Computed values

At the r2SCAN+rVV10 level, the etch step (*Ge)(*GeH)(*Si)Si(OH) + HF(g) → (*GeH)(*Si)SiF(OH) + *GeH (HF breaking the Si-Ge back bond) on Si0.5Ge0.5(100), with OH on each dimer's Si and H on its Ge, on alternate sides of the row (at the Si that starts bonded to O at 1.66, Si at 2.36, Ge at 2.39 and Ge at 2.47 Å, whose 2.39 Å bond breaks, 1.22 nm² cell) (remark: one random arrangement of the alloy) shows a length of the new Si-F bond in the product of 1.61 Å and a length of the new Ge-H bond in the product of 1.54 Å.

At the r2SCAN+rVV10 level, the etch step (*Si)SiF3 + F2(g) → *SiF + SiF4(g) (F2 breaking the last Si-Si back bond; once the site has reacted with 2 F2; Ge in place of one of the site's Si neighbours) on F-terminated Si(100)-(2×1), one F per dimer atom (1.18 nm² surface cell) shows a length of the new Si-F bond in the product of 1.61 Å.